| compound | space group | system | method | result |
|---|---|---|---|---|
| CdZnO2 | P3m1 | - | r2SCAN+rVV10 | calculated electronic band gap 0.15 eV |
| rhombohedral ordered Mg₀.₂Zn₀.₈O | R-3m, #166 | biaxial ε∥ = -0.5%, (0001) plane | DFT-r2SCAN | a 2.999 Å; unit-cell edge length c 37.01 Å; mass density 6.321 g/cm3; mean nearest-neighbour distance 2.120 Å; shortest bond length from Zn to its first coordination sphere 2.131 Å; d_max from Zn to its first coordination shell 2.141 Å |